Computed values

- bare RuAl(110), surface Al atom (bonded to 6 Ru and 4 Al, and to Ru of the adsorbate; level with the adsorbate-free surface's top heavy atom; one of 2 alike) beside reacted Ru(EtCp)2 (split into C14H17Ru (on Al and Ru) and H (on Ru)), coverage 1.00 per nm²: r²SCAN on r²SCAN+rVV10 geometries (remark: other products may be lower) Q_Bader of Al (ground state) 1.92 e, Al Bader charge (core-hole state, incl. hole charge) 0.48 e, range of initial-state Al 2p3/2 core-level shifts among like atoms (max − min) 0.21 eV
- a-SiOCN containing 11 at.% H (Si40O40N18C10H14 cell), one CO2 molecule, at one cell's bottleneck, in a ring of 8 Si, 2 C, 1 N and 5 O atoms, centred 1.86 Å from the nearest atom of the undisturbed glass, closest contact C to H 2.35 Å: r²SCAN+rVV10 (remark: not checked against measurements; the glass is a bond-switching model; for the intact gas, which may also react with the glass) gas permeation barrier, taken as the maximum insertion energy along the easiest path through the glass with respect to the free gas 1.02 eV, E_TS − E_min for diffusion (TS: highest point of the easiest path through the glass, min: lowest-energy site) 1.63 eV, zero-point energy correction to the permeation barrier 0.04 eV
- clean (001) surface of silicon with 2×1 periodicity, reaction SiHCl3(g) → SiCl3* + H* (dissociative adsorption) at neighbouring atoms of two dimers in one row (bare Ge and bare Ge), A = 2.36 nm² per surface cell: r²SCAN+rVV10 (remark: a state with two lone dangling bonds may have a lower, spin-polarized form) product-state bond length of the newly formed Si–Ge bond 2.36 Å, product-state bond length of the newly formed H–Ge bond 1.53 Å
- a-SiO2 with OH coverage of 4.1 nm⁻², Si atom (in C7H8OSi; bonded to O and C, and to 2 O of the surface) of the adsorbed product of the step O-H* + O-SiPh(OMe)2* → (O)2SiPh(OMe)* + MeOH (earlier: SiPh(OMe)3 binds at O-H and loses OMe as MeOH), surface coverage 0.69 nm⁻²: PBEsol ΔSCF on r²SCAN+rVV10 geometries (remark: its lab check passed, but had no case like this; one small patch, and a learned potential made the glass; the surface is metastable, as it has a lower form; the product may have lower forms) Si 2p3/2 core-electron binding energy (CEBE) from the adsorbate-free substrate's vacuum level on a scale anchored to one measured line 107.91 eV, Si 2p3/2 binding energy shift relative to the substrate peak -0.68 eV
- clean molybdenum (110) surface, reaction MoCl5 → MoCl4* + Cl* at a full inhibitor layer of hexafluoroacetylacetone (enol) (bound by Hhfac → C5HO2F6* + ½ H2; 2.6 per nm²), less one molecule per cell,, 10 Pa gas pressure, 1.54 nm² cell: transition-state theory on optB88-vdW//r²SCAN+rVV10 (remark: not checked against measurements; an upper limit; other bonds change too; with estimated vibrations) log10 of the net turnover frequency in s⁻¹ at 250 °C, neglecting competing reactions 4.1, log10 of the net turnover frequency in s⁻¹ at 400 °C, neglecting competing reactions 4.1, log10 of the net turnover frequency in s⁻¹ at 550 °C, neglecting competing reactions 4.0
- the gas-phase ligand exchange GaF3 + Si2H6 → GaHF2 + SiH3SiH2F: PBE0-D3(BJ)//ωB97X-D3(BJ) (remark: not checked against measurements) activation enthalpy at 298 K relative to the separated reactants on the singlet surface 1.6 kJ/mol
- Si3N4 on (111)-oriented Si, Si atom (bonded to 4 Si at 2.31 to 2.39 Å; 1.4 Å into the Si from the interface) in a stack: PBEsol ΔSCF on HSE06 geometries (remark: atoms' shifts narrowly missed their lab check; one small model of the interface; the frozen core made Si's shifts 12% too large in test molecules) Si 2p BE shift (reference: mean Si⁰ peak position inside the Si layer) -0.15 eV, initial-state contribution to the Si 2p core-level shift relative to the mean line inside the Si -0.20 eV, ΔBE(Si 2p) from final-state screening (vs. silicon interior average) 0.05 eV
- zinc-blende AlP (F-43m), Ta on Al's site, neutral, 2 unpaired electrons: r2SCAN off-center displacement of Ta 0.00 Å
- gaseous SiHClBrI⁺, doublet, cation of: bromochloroiodosilane: ωB97X-D3(BJ) Hirshfeld partial charge on silicon 0.39 e, Hirshfeld partial charge on hydrogen 0.00 e, Hirshfeld partial charge on chlorine 0.03 e, Hirshfeld partial charge on bromine 0.16 e, Hirshfeld partial charge on iodine 0.42 e, Hirshfeld spin population on the Si atom 0.01
- gas-phase dissociative electron attachment e⁻ + AsH2(OSiMe3) → AsH2 + OSiMe3⁻: ωB97M-V//ωB97X-D3(BJ) (remark: not checked against measurements) 0 K thermochemical threshold energy 0.51 eV
- a-InGaZnO4 model prepared by cooling at 270 K/ps, Ga atom (bonded to 5 O; 3.55 Å from the defect) at an O vacancy holding two H (charge +2; as one H on metal and a hydroxyl; the missing O was bonded to 2 In and 1 Ga; nearest metals Ga at 1.8 Å, In at 2.4 Å, Zn at 2.9 Å, In at 3.0 Å and In at 3.7 Å): HSE06 on r²SCAN geometries (remark: such values missed their lab check; a learned potential made the glass) ⁷¹Ga quadrupole coupling constant (C_Q) 7.4 MHz
- monoclinic ZrO2 (P21/c), O-site C (C_O), charge -2, on the O site with 4 Zr at 2.15 to 2.27 Å, atom: O with 3 Zr at 2.01 to 2.19 Å, 2.6 Å from the defect: PBEsol ΔSCF on r²SCAN geometries (remark: such values missed their lab check) O 1s BE shift referenced to the same crystallographic site in the pristine host -0.60 eV, ΔE_B(O 1s) relative to the perfect-crystal O site average -0.82 eV
- gas-phase bond fission of TaF3Cl2 yielding TaF3Cl + Cl: ωB97M-V//ωB97X-D3(BJ) (remark: not checked against measurements) 0 K bond dissociation energy 4.12 eV
- the reaction CH2OH* → CH2* + OH* on Ru(10-15): RPBE//rev-vdW-DF2 E_a from the adsorbed reactant 0.50 eV
- L12 NbRh3, DFT-r2SCAN optimised crystal structure: r2SCAN Fermi velocity averaged over the Fermi surface 6.40 ×10⁵ m/s
- 4H-SiC (P63mc), Cd on Si's site, 4H polytype, hexagonal (h) Si site, charge -2, no free-carrier scattering, 1e20 defects/cm³, 300 K, relaxation-time approximation: HSE06 (partly with r²SCAN force constants) + T-matrix and Boltzmann transport (remark: the same calculation in r2SCAN missed its lab check on dopants that give free carriers; the defect's scattering is probably a little low; from a small supercell, whose images affect the defect strongly) 50% accumulation frequency of the lattice thermal conductivity 2.6 THz, phonon MFP at 50% thermal conductivity accumulation 1000 nm
- gaseous NiCl2(AsH3), name: (arsine)dichloronickel: ωB97M-V//ωB97X-D3(BJ) (remark: not checked against measurements) ionization energy (adiabatic) 9.30 eV, EA (vertical) 2.31 eV, EA_adiab 2.52 eV, vertical photodetachment energy of the anion 2.75 eV
- c-In2O3: HSE06 nearest-neighbor O–In distance 2.13 Å, O–In stretching force constant for the nearest In atom 5.9 eV/Å², d(O–In) for the 2nd closest In atom 2.18 Å, O–In stretching force constant for the 2nd nearest In atom 4.2 eV/Å², 3rd shortest O–In interatomic distance 2.21 Å, O–In stretching force constant for the 3rd nearest In atom 3.4 eV/Å²
- orthorhombic NiSi (Pnma), vacancy-mediated Li diffusion, replacing silicon, paired with a vacancy on the Si sublattice, b shortest and c longest axis, rich limits from elemental solids or vacancy formation energy falling to zero, secondary compounds ignored: RPBE on r²SCAN geometries (remark: the same calculation in r2SCAN missed its lab check; diffusion in real samples may be far faster) activation energy for diffusion including vacancy formation in the nickel-rich limit 1.78 eV, activation energy for diffusion including vacancy formation in the silicon-rich limit 2.71 eV
- two-atom system of uncharged Ar and Sb in free space, unrestricted formalism, lowest electronic state obtained: scalar-relativistic r²SCAN net unpaired electron count at an internuclear distance of 3.25 Å 3, net unpaired electron count at an internuclear distance of 3.5 Å 3, net unpaired electron count at an internuclear distance of 3.75 Å 3
- orthorhombic BaNi2Si2 (Cmcm), r²SCAN meta-GGA geometry, axes labelled c, a, b from longest to shortest: r²SCAN + SOC Fermi velocity averaged over the Fermi surface 5.00 ×10⁵ m/s
- amorphous HfO2 with 6.7×10¹⁴ OH/cm², reaction O-H* + SnCl4 → O-SnCl3* + HCl, 10 Pa gas pressure, 1.19 nm² cell: transition-state theory on ωB97M-V//r²SCAN+rVV10 (remark: r2SCAN+rVV10 missed its lab check on sticking probabilities; a lower path may exist; one patch of a glass that a learned potential made; the saddle may be that of another motion) Arrhenius activation energy of the reaction from the adsorbed state at 250 °C 1.48 eV, log10[k(250 °C)/s⁻¹] for the adsorbed precursor state reacting -0.5, log k_b (base 10, backward reaction, s⁻¹) at 250 °C 12.7, base-10 logarithm of the reactive sticking coefficient, 250 °C 0.0
- H-capped silicon (100)-(2×1) surface, one H on each atom of the dimers, reaction Mo(MeCp)(CO)2(NO) → Mo(CO)2(NO)* + MeCp* (opening one of the surface's Si-Si bonds; Mo(MeCp)(CO)2(NO) = dicarbonyl(methylcyclopentadienyl)(nitrosyl)molybdenum), 10 Pa gas pressure, 1.18 nm² cell: transition-state theory on rev-vdW-DF2//r²SCAN+rVV10 (remark: this method missed its lab check on sticking probabilities; a lower path may exist; with estimated vibrations) log10[k(250 °C)/s⁻¹] for the adsorbed precursor state reacting -13.7
- W + F dissociation channel of the isolated WF molecule: r²SCAN-D4//ωB97X-D3(BJ) (remark: not checked against measurements; a ground state's spin is unsure) 0 K bond dissociation energy 5.42 eV
- H-covered Ge(001)-2×1, with its top layer of Si, band of the scissor of SiH2 bonded to two Ge (2 modes per cell) at the reacting site before the step H* + H* → H2(g) (with both atoms from the first of two neighbouring top atoms that aren't dimerised (SiH-H and SiH-H); each site atom also has an outer H), in-plane cell area of 2.6 nm²: rev-vdW-DF2 (remark: not checked against measurements) I_IR per cell (E ⊥ surface) 26 km/mol
- gas-phase reaction PCl2(OH) → PCl2 + OH: a collision-limit estimate on PBE0-D3(BJ) (remark: not checked against measurements) common logarithm of an upper bound on the high-pressure-limit rate constant in s⁻¹ at 200 °C -25.0, common logarithm of an upper bound on the high-pressure-limit rate constant in s⁻¹ at 300 °C -17.5, common logarithm of an upper bound on the high-pressure-limit rate constant in s⁻¹ at 400 °C -12.3
- gas-phase reaction [Sr(OEt)2]2 → 2 Sr(OEt)2: a collision-limit estimate on ωB97M-V//PBE0-D3(BJ) (remark: not checked against measurements) common logarithm of an upper bound on the high-pressure-limit rate constant in s⁻¹ at 200 °C -6.5, common logarithm of an upper bound on the high-pressure-limit rate constant in s⁻¹ at 300 °C -1.7, common logarithm of an upper bound on the high-pressure-limit rate constant in s⁻¹ at 400 °C 1.6
- monolayer MoSe2 with an adsorbed Ru_2 cluster, unreacted with the surface: r²SCAN+rVV10 (remark: this method missed its lab check; rests on an intact structure that is metastable against reacting with the surface; the flat form isn't level) energy of the heaped or upright form less the flat-lying form 0.49 eV
- Pca2₁ ZrO2 with 3.12% Sr on cation sites, compensated by vacancies on 1.56% of O sites, (111) growth plane, +1% biaxial strain, disorder represented by a single quasi-random Zr31SrO63 supercell: r²SCAN+rVV10 mean Bader charge on Sr atoms 1.59 e, mean Bader charge on Zr atoms 2.69 e, mean Bader charge on O atoms -1.35 e
- gas-phase reaction TiCl3(OEt) → TiCl3(OH) + C2H4: r²SCAN-D4//PBE0-D3(BJ) (remark: not checked against measurements) ΔH‡_298K for a single step 222.4 kJ/mol
- MoO2Br2 + H2O → MoO(OH)2Br2 addition transition state in the gas phase, on the singlet potential energy surface: ωB97X-D3(BJ) magnitude of the imaginary vibrational frequency 1433 1/cm, Hirshfeld group charge Q of the atoms originating from the first reactant -0.02 e
- two-atom system of uncharged B and Ta in free space, unrestricted formalism, lowest electronic state obtained: scalar-relativistic Hartree-Fock (remark: unlike r2SCAN's) net unpaired electron count at an internuclear distance of 0.25 Å 2, net unpaired electron count at an internuclear distance of 0.3 Å 2, net unpaired electron count at an internuclear distance of 0.35 Å 2, net unpaired electron count at an internuclear distance of 0.7 Å 2, net unpaired electron count at an internuclear distance of 0.8 Å 2, net unpaired electron count at an internuclear distance of 1.8 Å 6